First-principles data

Ba4SrCdO6 (space group Pmmm) by SevenNet-l3i5 (machine-learned potential) → ΔEf -2.25 eV/atom